{"compound": "unfunctionalized TiN(100)", "system": "ordered monolayer of the thiol C4H10S (R-SH → RS* + ½ H2, R = butyl), 3.74 molecules per square nanometre, with 1 in the computational cell", "method": "rev-vdW-DF2", "remark": "not checked against measurements", "monolayer formation energy per molecule from the uncoated substrate and the vapor (negative values favorable) [eV]": -1.41, "ΔE_rxn per unit area (vs uncoated surface + gas, negative if exothermic) [eV/nm²]": -5.3, "work function of the surface without the monolayer [eV]": 3.20}
{"compound": "bare Cu(111)", "system": "ordered monolayer of the thiol C12H23F3S (R-SH → RS* + ½ H2, R = 12,12,12-trifluorododecyl), 4.55 molecules per nm², 1 per cell", "method": "r2SCAN+rVV10 on rev-vdW-DF2 geometries", "remark": "not checked against measurements; without the metal adatoms that real thiolates bind", "monolayer formation energy per molecule from the uncoated substrate and the vapor (negative values favorable) [eV]": -2.36}
{"compound": "clean alpha-Al₂O₃ (0001)", "system": "ordered monolayer of the thiol C6H6S (R-SH → RS* + H*, R = phenyl, H* on a surface anion), 5.11 molecules per square nanometre, with 2 in the computational cell", "method": "BEEF-vdW on rev-vdW-DF2 geometries", "remark": "not checked against measurements", "monolayer formation energy per molecule from the uncoated substrate and the vapor (negative values favorable) [eV]": -1.12}
{"compound": "adsorbate-free Ru(0001) surface", "system": "ordered monolayer of the thiol C10H5F17S (R-SH → RS* + ½ H2, R = 1H,1H,2H,2H-perfluorodecyl), 2.65 molecules per square nanometre, with 1 in the computational cell", "method": "rev-vdW-DF2", "remark": "not checked against measurements", "monolayer formation energy per molecule from the uncoated substrate and the vapor (negative values favorable) [eV]": -2.87, "ΔE_rxn per unit area (vs uncoated surface + gas, negative if exothermic) [eV/nm²]": -7.6, "work function of the surface without the monolayer [eV]": 5.35}
{"compound": "bare Mo(110)", "system": "ordered monolayer of the thiol C11H22S (R-SH → RS* + ½ H2, R = undec-10-enyl), 4.77 molecules per nm², 1 per cell", "method": "optB88-vdW on rev-vdW-DF2 geometries", "remark": "not checked against measurements", "monolayer formation energy per molecule from the uncoated substrate and the vapor (negative values favorable) [eV]": -3.59}
{"compound": "bare monoclinic HfO2(001)", "system": "ordered monolayer of the phosphonic acid C12H27O3P (R-PO(OH)2 → RPO3H* + H*, R = dodecyl, H* on a surface anion), 2.53 molecules per nm², 2 per cell", "method": "BEEF-vdW on rev-vdW-DF2 geometries", "remark": "not checked against measurements; protons moved, so the layer isn't quite the equation's product; includes a rearrangement of the surface", "monolayer formation energy per molecule from the uncoated substrate and the vapor (negative values favorable) [eV]": -3.57}
{"compound": "clean TiO₂ anatase (101)", "system": "ordered monolayer of the amine C4H11N (R-NH2 → RNH2*, R = butyl), 5.17 molecules per square nanometre, with 2 in the computational cell", "method": "BEEF-vdW on rev-vdW-DF2 geometries", "remark": "not checked against measurements", "monolayer formation energy per molecule from the uncoated substrate and the vapor (negative values favorable) [eV]": -1.02}
{"compound": "bare W(110)", "system": "ordered monolayer of the phosphonic acid C6H7O3P (R-PO(OH)2 → RPO3H* + ½ H2, R = phenyl), 4.72 molecules per nm², 2 per cell", "method": "rev-vdW-DF2", "remark": "not checked against measurements", "monolayer formation energy per molecule from the uncoated substrate and the vapor (negative values favorable) [eV]": -3.21, "ΔE_rxn per unit area (vs uncoated surface + gas, negative if exothermic) [eV/nm²]": -15.2, "work function of the surface without the monolayer [eV]": 5.06}
{"compound": "bare Ag(111)", "system": "ordered monolayer of the thiol C11H24S (R-SH → RS* + ½ H2, R = undecyl), 4.63 molecules per nm², 1 per cell", "method": "BEEF-vdW on rev-vdW-DF2 geometries", "remark": "not checked against measurements; without the metal adatoms that real thiolates bind", "monolayer formation energy per molecule from the uncoated substrate and the vapor (negative values favorable) [eV]": -0.98}
{"compound": "adsorbate-free Ir(111) surface", "system": "ordered monolayer of the thiol C18H38S (R-SH → RS* + ½ H2, R = octadecyl), 5.24 molecules per square nanometre, with 1 in the computational cell", "method": "r2SCAN+rVV10 on rev-vdW-DF2 geometries", "remark": "not checked against measurements; a thicker slab probably binds a little more strongly", "monolayer formation energy per molecule from the uncoated substrate and the vapor (negative values favorable) [eV]": -3.04}
{"compound": "bare monoclinic ZrO₂(1̄11) substrate", "system": "ordered monolayer of the amine C8H19N (R-NH2 → RNH2*, R = octyl), 2.25 molecules per square nanometre, with 1 in the computational cell", "method": "BEEF-vdW on rev-vdW-DF2 geometries", "remark": "not checked against measurements", "monolayer formation energy per molecule from the uncoated substrate and the vapor (negative values favorable) [eV]": -1.42}
{"compound": "adsorbate-free Co(0001) surface", "system": "ordered monolayer of the amine C4H11N (R-NH2 → RNH2*, R = butyl), 5.44 molecules per square nanometre, with 2 in the computational cell", "method": "rev-vdW-DF2", "remark": "not checked against measurements", "monolayer formation energy per molecule from the uncoated substrate and the vapor (negative values favorable) [eV]": -0.97, "ΔE_rxn per unit area (vs uncoated surface + gas, negative if exothermic) [eV/nm²]": -5.3, "work function of the surface without the monolayer [eV]": 5.23}
{"compound": "α-quartz SiO₂(0001) surface with a geminal silanol density of 9.7 nm⁻²", "system": "ordered monolayer of the silanetriol C6H8O3Si (O-H* + R-Si(OH)3 → O-Si(OH)2R* + H2O, R = phenyl), 4.87 molecules per square nanometre, with 2 in the computational cell", "method": "r2SCAN+rVV10 on rev-vdW-DF2 geometries", "remark": "not checked against measurements; the silanes aren't cross-linked; includes a rearrangement of the surface", "monolayer formation energy per molecule from the uncoated substrate and the vapor (negative values favorable) [eV]": -0.88}